First-principles data

crystal & symmetry & case & functional & remark & result \\
\hline
H-terminated Si(100)-(2×1) (one H per dimer atom) & - & band of the bend of CH bonded to two C and Hf (mixed with the C-C stretch of CH bonded to two C and Hf; the 4th highest in wavenumber of 6 such; 2 modes per cell) at the reacting site after the step Si-H* + HfCp(NMe2)3 → Si-Hf(C5H5)(NMe2)2* + HNMe2, lateral cell size 1.2 nm² & PBEsol & the product may have lower forms & mean harmonic wavenumber weighted by IR intensity 1002 cm⁻¹ \\
α-cristobalite SiO$_{2}$(101) slab bearing 4.9 single silanols (≡Si-OH) per square nanometer of surface & - & band of the Si-O stretch of O bonded to Hf and Si (mixed with the Hf-O stretch of O bonded to Hf and Si; one mode per cell) at the reacting site after the step Hf-O-H* + ZrCl4 → Hf-O-ZrCl3* + HCl (earlier: HfCl4 binds at O-H and loses Cl as HCl, then H2O replaces the grafted group's Cl with OH, releasing HCl (three times)), lateral cell size 1.6 nm² & PBEsol & such values missed their lab check in r2SCAN+rVV10; the product may have lower forms & ω$_{harm}$ 1013 cm⁻¹ \\
monoclinic HfO$_{2}$ & P2$_{1}$/c, monoclinic & pair made of an oxygen-site vacancy and hydrogen at an interstitial site (V$_\text{O}$–H$_\text{i}$), charge -2, at a 4-fold site of O, C1 symmetry, local vibrational mode: the 2nd highest of 3 & r2SCAN & - & harmonic vibrational wavenumber 1216 cm⁻¹; harmonic wavenumber with deuterium substituted for the hydrogen atom of the defect 883 cm⁻¹; harmonic LVM frequency with one ¹⁶O located 2.23 Å from the defect H replaced by ¹⁸O 1214 cm⁻¹ \\
β-Si$_{3}$N$_{4}$(0001) (NH$_{2}$: 6.0 nm⁻², NH: 6.0 nm⁻²) & - & loss peak (mostly the antisymmetric N-H stretch of weakly hydrogen-bonded NH2 bonded to Si) in the infrared difference spectrum (after less before, reacting groups only, field normal to the surface, 20 cm-1 line width) of the step N-H* + Hf(NMe2)4 → N-Hf(NMe2)3* + HNMe2, lateral cell size 1.5 nm² & r2SCAN+rVV10 & such values missed their lab check in r2SCAN+rVV10; the product may have lower forms & ω$_{harm}$ 3601 cm⁻¹ \\